Relaxed structures from a DFT study of interstitial Zn at the Ga core of the 30° Shockley partial in GaSb (F-43m)

They can include metastable forms and reference structures, such as a clean host or a free molecule. Learned potentials proposed many of the starting structures, and made any amorphous part.

The defect in the dipole's cell (Ga288Sb288Zn), relaxed in r2SCAN:
577
Lattice="23.1983 -21.2788 1.0439 21.9976 21.2788 -0.9209 0 0 17.3492" pbc="T T T"
Sb 13.517 10.18 -0.388
Ga 31.073 11.066 -0.312
Sb 18.607 6.637 -0.198
Sb 26.13 6.62 -0.166
Ga 21.118 7.511 -0.164
Ga 28.623 7.507 -0.225
Sb 21.088 10.166 -0.177
Sb 28.59 10.158 -0.227
Ga 23.594 11.046 -0.172
Ga 16.043 11.054 -0.249
Sb 16.071 13.719 -0.219
Ga 26.093 14.589 -0.164
Ga 18.674 3.983 -0.127
Ga 26.207 3.966 -0.109
Sb 23.594 13.703 -0.133
Ga 18.595 14.593 -0.143
Sb 26.121 17.245 -0.084
Sb 18.66 17.251 -0.053
Ga 23.83 0.429 0.049
Ga 21.182 18.154 -0.026
Sb 14.019 -0.481 0.149
Ga 16.462 0.45 0.057
Ga 14.037 -3.144 0.304
Ga 29.05 -3.07 0.265
Sb 31.692 -7.498 0.431
Sb 34.217 -3.873 0.432
Ga 11.61 -6.827 0.502
Ga 34.21 -6.56 0.531
Sb 11.628 -4.213 0.509
Sb 9.079 -7.581 0.641
Ga 6.608 -3.128 0.773
Ga 36.763 -3.054 0.929
Sb 6.651 -0.451 0.934
Ga 4.215 0.483 1.047
Sb 44.597 -0.458 1.184
Ga 42.122 0.448 1.251
Sb 4.567 3.124 1.306
Sb 36.952 -0.402 1.44
Ga 7.123 3.992 1.375
Sb 7.18 6.653 1.478
Ga 37.318 4.052 1.617
Sb 37.352 6.692 1.657
Ga 9.717 7.503 1.691
Sb 12.361 3.046 1.831
Sb 34.827 3.218 1.828
Ga 32.349 7.573 1.806
Sb 32.34 10.211 1.831
Ga 12.257 11.099 1.752
Ga 14.868 3.976 1.948
Sb 14.812 6.636 1.861
Sb 29.88 6.636 1.935
Sb 17.312 10.176 1.933
Ga 27.34 11.039 1.95
Sb 10.368 -0.673 2.004
Ga 29.956 3.981 1.965
Sb 22.375 6.624 2.013
Ga 17.331 7.517 1.955
Ga 24.877 7.503 2.002
Sb 24.842 10.157 1.993
Ga 19.829 11.052 1.989
Sb 19.842 13.71 2.029
Sb 27.331 13.69 1.985
Ga 22.352 14.596 2.047
Sb 32.541 -0.443 2.085
Ga 27.622 0.42 2.141
Sb 19.943 3.091 2.065
Sb 27.471 3.081 2.059
Ga 22.446 3.969 2.074
Sb 22.404 17.253 2.136
Ga 24.91 18.153 2.113
Sb 25.127 -0.454 2.212
Ga 20.096 0.442 2.24
Sb 17.609 -0.449 2.287
Ga 12.736 0.439 2.262
Sb 20.261 -18.166 2.386
Ga 22.766 -17.264 2.35
Sb 22.833 -14.609 2.43
Ga 25.345 -13.721 2.441
Ga 22.829 -6.641 2.439
Sb 22.769 -3.987 2.369
Ga 17.755 -3.102 2.394
Ga 25.271 -3.105 2.37
Ga 17.847 -13.71 2.495
Sb 17.852 -11.06 2.521
Sb 25.37 -11.064 2.472
Ga 20.35 -10.177 2.473
Ga 27.886 -10.18 2.519
Sb 20.328 -7.524 2.455
Sb 27.882 -7.522 2.491
Ga 15.315 -6.66 2.536
Sb 15.273 -4.006 2.482
Sb 30.365 -3.965 2.467
Ga 32.883 -3.034 2.547
Ga 30.397 -6.624 2.573
Ga 10.337 -3.262 2.615
Sb 32.942 -11.095 2.684
Ga 12.849 -10.219 2.662
Sb 12.835 -7.577 2.694
Sb 35.477 -7.499 2.738
Ga 7.825 -6.712 2.827
Ga 34.809 0.692 2.82
Sb 7.841 -4.069 2.887
Ga 38.009 -6.653 2.982
Ga 8.112 0.454 2.994
Sb 38.065 -3.989 3.074
Ga 40.615 -3.129 3.169
Sb 3.053 -0.458 3.219
Ga 0.581 0.457 3.286
Sb 40.891 -0.474 3.405
Sb 8.432 3.07 3.53
Ga 38.432 0.413 3.552
Sb 38.535 3.1 3.739
Ga 36.11 7.556 3.848
Ga 10.999 3.886 3.923
Sb 10.995 6.576 3.893
Sb 13.518 10.18 3.949
Ga 33.597 4.153 4.013
Sb 33.591 6.765 3.974
Ga 13.516 7.501 4.003
Ga 31.089 11.062 4.023
Sb 31.186 3.083 4.141
Sb 18.599 6.63 4.14
Ga 28.631 7.52 4.107
Sb 28.596 10.171 4.109
Ga 16.041 11.06 4.089
Sb 16.061 13.727 4.122
Sb 16.152 3.09 4.16
Ga 18.667 3.974 4.213
Ga 26.209 3.967 4.217
Sb 26.14 6.623 4.168
Ga 21.112 7.508 4.174
Sb 21.088 10.165 4.159
Ga 23.595 11.049 4.165
Sb 23.604 13.707 4.202
Ga 18.586 14.595 4.2
Ga 26.108 14.596 4.172
Sb 26.157 17.255 4.249
Ga 31.303 0.4 4.277
Sb 23.715 3.086 4.253
Sb 18.642 17.254 4.298
Ga 21.161 18.152 4.319
Sb 21.39 -0.451 4.395
Sb 28.82 -0.453 4.371
Ga 16.293 0.445 4.426
Ga 23.875 0.434 4.368
Sb 23.999 -18.159 4.512
Ga 26.521 -17.258 4.526
Ga 21.509 -3.103 4.527
Sb 13.792 -0.475 4.544
Ga 19.024 -17.268 4.575
Sb 19.084 -14.611 4.646
Sb 26.595 -14.602 4.614
Ga 21.584 -13.721 4.608
Sb 21.6 -11.064 4.639
Ga 24.107 -10.18 4.637
Sb 24.09 -7.525 4.617
Ga 19.075 -6.645 4.626
Ga 26.601 -6.646 4.643
Sb 19.018 -3.992 4.561
Sb 26.547 -3.992 4.562
Ga 14.01 -3.125 4.645
Ga 29.056 -3.097 4.598
Ga 29.12 -13.722 4.68
Sb 29.157 -11.058 4.702
Ga 16.604 -10.183 4.701
Sb 16.582 -7.534 4.69
Sb 14.118 -11.089 4.795
Ga 31.683 -10.175 4.825
Sb 31.698 -7.499 4.767
Ga 11.547 -6.65 4.848
Sb 34.254 -3.889 4.775
Ga 34.223 -6.572 4.873
Sb 11.523 -3.98 4.862
Sb 9.071 -7.571 4.979
Ga 6.669 -3.142 5.104
Sb 6.917 -0.475 5.211
Ga 36.817 -3.091 5.255
Ga 4.417 0.455 5.338
Ga 34.899 0.703 5.313
Sb 44.518 -0.459 5.554
Ga 42.043 0.45 5.636
Sb 4.595 3.113 5.632
Sb 37.192 -0.471 5.723
Ga 7.137 3.983 5.693
Sb 7.191 6.647 5.803
Ga 37.347 4.069 5.93
Sb 37.364 6.704 5.996
Ga 9.724 7.501 6.022
Sb 34.873 3.221 6.102
Ga 12.258 11.095 6.091
Sb 12.321 3.027 6.187
Sb 14.8 6.618 6.203
Ga 32.349 7.573 6.176
Sb 32.338 10.21 6.182
Ga 14.848 3.952 6.292
Ga 29.933 3.982 6.298
Sb 22.377 6.624 6.348
Sb 29.877 6.638 6.269
Ga 17.321 7.507 6.292
Ga 24.878 7.502 6.335
Sb 17.309 10.168 6.267
Sb 24.841 10.155 6.329
Ga 19.827 11.045 6.325
Ga 27.338 11.035 6.289
Sb 27.325 13.685 6.329
Sb 32.72 -0.392 6.415
Sb 19.949 3.092 6.4
Sb 27.452 3.086 6.4
Ga 22.45 3.97 6.409
Sb 19.846 13.704 6.361
Ga 22.356 14.594 6.379
Ga 24.919 18.159 6.436
Ga 20.121 0.442 6.536
Ga 27.581 0.431 6.532
Sb 22.413 17.252 6.463
Sb 17.642 -0.455 6.558
Sb 25.099 -0.457 6.568
Sb 20.249 -18.163 6.729
Ga 22.757 -17.262 6.692
Sb 22.768 -3.987 6.711
Ga 17.756 -3.107 6.718
Ga 25.27 -3.107 6.71
Sb 22.828 -14.606 6.77
Ga 17.857 -13.701 6.829
Ga 25.339 -13.714 6.781
Sb 25.37 -11.057 6.809
Ga 20.353 -10.173 6.814
Sb 20.327 -7.521 6.799
Sb 27.887 -7.515 6.828
Ga 22.829 -6.641 6.78
Sb 15.276 -4.012 6.801
Sb 30.374 -3.957 6.805
Ga 12.568 0.422 6.763
Sb 17.855 -11.053 6.862
Ga 27.888 -10.175 6.858
Ga 15.32 -6.665 6.861
Ga 30.407 -6.622 6.907
Ga 32.893 -3.027 6.855
Sb 32.944 -11.098 7.02
Ga 12.848 -10.225 6.962
Sb 12.838 -7.584 6.958
Sb 35.476 -7.506 7.083
Ga 10.307 -3.258 7.141
Ga 7.818 -6.723 7.173
Ga 38.005 -6.655 7.335
Sb 7.817 -4.084 7.262
Sb 38.053 -3.991 7.444
Ga 40.595 -3.118 7.522
Sb 3.108 -0.45 7.481
Ga 7.939 0.481 7.499
Ga 0.632 0.458 7.566
Sb 10.29 -0.666 7.752
Sb 40.789 -0.455 7.801
Sb 8.394 3.092 7.886
Ga 38.31 0.477 7.959
Sb 38.516 3.139 8.09
Sb 10.985 6.583 8.235
Ga 36.106 7.569 8.185
Ga 10.977 3.897 8.272
Ga 33.627 4.032 8.31
Sb 33.617 6.682 8.307
Ga 13.511 7.499 8.342
Sb 13.519 10.176 8.286
Ga 28.623 7.504 8.447
Sb 28.59 10.156 8.446
Ga 16.045 11.051 8.426
Ga 31.074 11.062 8.361
Ga 31.382 0.475 8.543
Sb 16.171 3.087 8.495
Sb 31.169 3.121 8.479
Ga 18.674 3.984 8.547
Sb 18.606 6.637 8.476
Sb 26.129 6.621 8.507
Ga 21.117 7.511 8.51
Sb 21.087 10.166 8.497
Ga 23.594 11.046 8.503
Sb 16.073 13.716 8.457
Sb 23.593 13.703 8.542
Ga 18.596 14.593 8.532
Ga 26.092 14.59 8.51
Sb 23.707 3.083 8.593
Ga 26.2 3.968 8.565
Sb 26.12 17.246 8.591
Sb 18.662 17.251 8.623
Sb 21.339 -0.45 8.743
Sb 28.895 -0.446 8.686
Ga 16.461 0.45 8.732
Ga 23.83 0.43 8.719
Ga 21.184 18.153 8.65
Sb 24.01 -18.159 8.841
Sb 14.018 -0.482 8.824
Ga 19.021 -17.265 8.92
Ga 26.531 -17.261 8.852
Sb 26.6 -14.605 8.942
Ga 21.582 -13.72 8.948
Sb 19.003 -3.987 8.9
Sb 26.553 -3.985 8.9
Ga 21.497 -3.102 8.866
Ga 29.064 -3.094 8.936
Sb 19.08 -14.608 8.987
Ga 29.127 -13.733 9.01
Sb 21.603 -11.064 8.977
Sb 29.158 -11.066 9.037
Ga 16.593 -10.183 9.039
Ga 24.109 -10.178 8.976
Sb 16.567 -7.532 9.031
Sb 24.097 -7.522 8.954
Ga 19.062 -6.641 8.965
Ga 26.608 -6.641 8.98
Ga 14.037 -3.145 8.979
Sb 14.095 -11.062 9.134
Sb 31.692 -7.503 9.107
Sb 34.228 -3.883 9.111
Ga 31.682 -10.18 9.161
Ga 11.609 -6.828 9.176
Ga 34.212 -6.57 9.21
Sb 11.628 -4.214 9.184
Sb 9.079 -7.584 9.315
Ga 6.608 -3.128 9.448
Ga 36.774 -3.048 9.605
Sb 6.65 -0.451 9.609
Ga 4.215 0.483 9.722
Sb 44.602 -0.459 9.861
Ga 42.128 0.447 9.93
Sb 4.567 3.124 9.981
Ga 7.122 3.991 10.05
Sb 36.956 -0.402 10.083
Sb 7.18 6.652 10.153
Ga 37.319 4.058 10.297
Sb 37.354 6.695 10.333
Ga 9.717 7.501 10.366
Ga 12.258 11.092 10.426
Sb 12.361 3.046 10.505
Sb 34.831 3.233 10.496
Sb 14.813 6.635 10.537
Ga 32.355 7.567 10.48
Sb 32.339 10.205 10.505
Ga 14.868 3.975 10.623
Sb 29.881 6.638 10.608
Ga 17.331 7.516 10.63
Sb 17.313 10.175 10.609
Ga 27.34 11.039 10.623
Sb 10.367 -0.673 10.679
Sb 19.943 3.091 10.74
Sb 27.457 3.087 10.738
Ga 29.938 3.983 10.673
Sb 22.375 6.623 10.688
Ga 24.877 7.502 10.679
Sb 24.843 10.156 10.667
Ga 19.829 11.051 10.664
Sb 19.843 13.709 10.703
Sb 27.331 13.69 10.658
Ga 22.353 14.595 10.722
Sb 32.518 -0.439 10.772
Ga 27.613 0.433 10.844
Ga 22.446 3.97 10.752
Sb 22.404 17.252 10.812
Ga 24.91 18.153 10.788
Sb 25.122 -0.455 10.883
Ga 12.736 0.438 10.937
Ga 20.097 0.442 10.913
Ga 22.766 -17.264 11.026
Sb 22.769 -3.987 11.043
Ga 25.272 -3.106 11.048
Sb 17.609 -0.45 10.961
Sb 20.263 -18.166 11.061
Sb 22.833 -14.609 11.105
Ga 25.344 -13.722 11.116
Sb 25.369 -11.065 11.147
Ga 20.351 -10.175 11.148
Sb 20.329 -7.523 11.13
Ga 22.83 -6.64 11.114
Ga 17.754 -3.103 11.069
Ga 17.848 -13.706 11.17
Sb 17.853 -11.057 11.196
Ga 27.884 -10.184 11.193
Sb 27.877 -7.525 11.167
Ga 15.314 -6.661 11.211
Ga 30.393 -6.637 11.249
Sb 15.273 -4.007 11.156
Sb 30.349 -3.977 11.151
Ga 32.86 -3.057 11.203
Ga 12.847 -10.22 11.337
Ga 10.337 -3.262 11.29
Ga 34.814 0.708 11.256
Sb 32.941 -11.097 11.36
Sb 12.834 -7.578 11.369
Sb 35.48 -7.509 11.412
Ga 7.825 -6.712 11.5
Sb 7.841 -4.07 11.561
Ga 38.011 -6.657 11.658
Sb 38.066 -3.994 11.75
Ga 8.112 0.454 11.669
Ga 40.615 -3.13 11.844
Sb 3.054 -0.458 11.896
Ga 0.582 0.457 11.963
Sb 40.886 -0.474 12.079
Ga 38.419 0.392 12.195
Sb 8.433 3.07 12.204
Sb 38.533 3.084 12.412
Ga 36.108 7.557 12.522
Ga 10.999 3.885 12.598
Sb 10.995 6.576 12.568
Sb 13.518 10.179 12.625
Ga 33.607 4.157 12.656
Sb 33.589 6.769 12.658
Ga 13.516 7.5 12.679
Ga 31.089 11.062 12.695
Sb 16.152 3.09 12.835
Sb 31.188 3.099 12.83
Sb 18.6 6.63 12.815
Sb 26.14 6.622 12.844
Ga 21.112 7.507 12.85
Ga 28.63 7.522 12.783
Sb 21.088 10.164 12.834
Sb 28.595 10.172 12.781
Ga 23.595 11.048 12.84
Ga 16.041 11.059 12.765
Sb 16.062 13.726 12.798
Ga 26.108 14.595 12.846
Ga 31.259 0.419 12.928
Sb 23.715 3.086 12.93
Ga 18.668 3.973 12.889
Ga 26.209 3.966 12.91
Sb 23.605 13.706 12.877
Ga 18.586 14.593 12.875
Sb 26.158 17.255 12.924
Ga 23.875 0.435 13.047
Sb 18.642 17.251 12.971
Ga 21.161 18.151 12.994
Sb 21.39 -0.451 13.069
Sb 28.794 -0.453 13.069
Ga 16.294 0.446 13.1
Sb 23.999 -18.159 13.187
Ga 19.018 -17.271 13.248
Ga 26.521 -17.259 13.202
Sb 19.018 -3.992 13.235
Sb 26.543 -3.993 13.241
Ga 21.509 -3.103 13.203
Sb 13.793 -0.475 13.218
Sb 19.082 -14.614 13.319
Sb 26.595 -14.603 13.289
Ga 21.582 -13.723 13.282
Sb 21.599 -11.066 13.313
Ga 24.105 -10.181 13.312
Sb 24.088 -7.526 13.292
Ga 19.075 -6.645 13.3
Ga 26.599 -6.647 13.321
Ga 14.01 -3.124 13.319
Ga 29.05 -3.096 13.284
Ga 29.119 -13.722 13.355
Sb 29.156 -11.059 13.377
Ga 16.604 -10.182 13.376
Sb 16.582 -7.533 13.365
Sb 31.697 -7.5 13.444
Sb 34.246 -3.893 13.437
Sb 14.118 -11.088 13.471
Ga 31.682 -10.176 13.5
Ga 11.547 -6.649 13.523
Ga 34.221 -6.575 13.538
Sb 11.523 -3.98 13.536
Sb 9.071 -7.57 13.652
Ga 6.669 -3.142 13.779
Ga 34.855 0.667 13.757
Ga 36.809 -3.083 13.921
Sb 6.917 -0.476 13.886
Ga 4.418 0.455 14.013
Sb 44.514 -0.459 14.229
Ga 42.038 0.449 14.306
Sb 4.595 3.113 14.308
Sb 37.153 -0.458 14.375
Ga 7.138 3.983 14.368
Sb 7.191 6.648 14.478
Ga 37.329 4.048 14.595
Sb 37.357 6.688 14.667
Ga 9.724 7.502 14.697
Sb 34.855 3.179 14.764
Ga 32.342 7.585 14.849
Ga 12.257 11.099 14.765
Sb 12.322 3.027 14.862
Sb 14.8 6.619 14.879
Sb 29.874 6.644 14.944
Sb 17.309 10.168 14.943
Sb 32.337 10.219 14.857
Sb 32.706 -0.382 15.037
Ga 14.848 3.952 14.968
Ga 29.945 3.993 15.001
Sb 22.378 6.623 15.023
Ga 17.322 7.506 14.968
Ga 24.879 7.501 15.012
Sb 24.842 10.155 15.004
Ga 19.828 11.045 15
Ga 27.339 11.035 14.964
Sb 19.846 13.704 15.036
Sb 27.326 13.684 15.004
Sb 19.949 3.092 15.075
Sb 27.464 3.08 15.082
Ga 22.451 3.97 15.088
Ga 22.357 14.594 15.054
Sb 22.413 17.252 15.137
Ga 24.919 18.158 15.111
Sb 17.643 -0.454 15.232
Sb 25.094 -0.457 15.246
Ga 20.123 0.442 15.212
Ga 27.577 0.42 15.253
Sb 20.247 -18.165 15.402
Ga 22.756 -17.263 15.367
Sb 22.827 -14.607 15.445
Sb 22.766 -3.99 15.386
Ga 17.757 -3.106 15.393
Ga 25.267 -3.107 15.391
Ga 12.569 0.422 15.437
Ga 17.85 -13.71 15.502
Ga 25.338 -13.714 15.456
Sb 17.852 -11.06 15.536
Sb 25.369 -11.057 15.484
Ga 20.35 -10.177 15.488
Ga 27.887 -10.174 15.533
Sb 20.325 -7.524 15.474
Sb 27.888 -7.514 15.504
Ga 15.321 -6.663 15.535
Ga 22.826 -6.643 15.456
Sb 15.277 -4.01 15.476
Sb 30.371 -3.947 15.488
Ga 32.888 -3.01 15.506
Ga 12.849 -10.221 15.637
Sb 12.839 -7.581 15.633
Ga 30.406 -6.612 15.582
Sb 32.943 -11.097 15.695
Sb 35.473 -7.501 15.755
Ga 7.819 -6.723 15.847
Ga 10.307 -3.258 15.815
Sb 7.818 -4.084 15.936
Ga 38.002 -6.651 16.008
Sb 38.046 -3.985 16.112
Ga 40.592 -3.124 16.193
Sb 3.107 -0.45 16.156
Ga 0.631 0.458 16.24
Ga 7.94 0.481 16.174
Sb 10.291 -0.666 16.427
Sb 40.782 -0.461 16.47
Ga 38.301 0.471 16.623
Sb 8.394 3.093 16.561
Sb 38.508 3.134 16.759
Ga 10.978 3.898 16.947
Sb 10.985 6.583 16.909
Ga 36.119 7.58 16.854
Ga 33.591 4.076 16.98
Sb 33.627 6.716 16.979
Ga 13.51 7.503 17.017
Ga 34.628 0.874 17.079
Sb 31.179 3.083 17.145
Zn 31.393 0.47 17.2
Sb 16.171 3.087 17.17
Sb 23.711 3.083 17.269
Sb 21.339 -0.45 17.42
Sb 28.941 -0.435 17.368
Sb 24.01 -18.159 17.515
Ga 26.531 -17.261 17.526
Ga 21.498 -3.101 17.541
Ga 19.018 -17.269 17.593
Sb 26.601 -14.604 17.616
Ga 21.579 -13.724 17.622
Sb 24.093 -7.527 17.629
Ga 19.063 -6.64 17.64
Sb 19.004 -3.986 17.575
Sb 26.552 -3.992 17.576
Sb 19.076 -14.612 17.66
Ga 29.127 -13.731 17.685
Sb 21.6 -11.068 17.651
Sb 29.158 -11.064 17.711
Ga 16.597 -10.178 17.713
Ga 24.106 -10.182 17.651
Sb 16.569 -7.528 17.705
Ga 26.603 -6.644 17.655
Sb 14.101 -11.054 17.807
Ga 31.682 -10.176 17.835
